| Compound | Space group | Method | Remark | Alloy formation enthalpy from the Fm3̄m parent compounds SrTe and PbTe [meV per atom] |
|---|---|---|---|---|
| strontium lead telluride Sr₃PbTe₄ | Pm3̄m | PBEsol | doubtful: the cell and its end members may not have kept one structure | 13.21 |
| strontium lead telluride SrPb₃Te₄ | Pm3̄m | PBE | doubtful | 8.357 |